Simulation summary

Within OFR2, a neutral lanthanum monovacancy (V_La) in La₃AlO in No. 221 (40-atom supercell, elemental reference states) (remark: doubtful: it includes the strain energy of another functional's geometry) is found to have a formation energy of 1.8 eV.

Within DFT (LDA), phosphorus at the tellurium position (P_Te) in NiTe in No. 160 (sublattice concentration 1/15) is found to have a D(E) averaged from about 0.4 eV below to about 0.4 eV above EF of 0.555 states/eV per atom.